Computed values

When MgAlCr2O6 in R3 is calculated with DFT-PBE, the net spin moment is 0.00 μ_B/atom.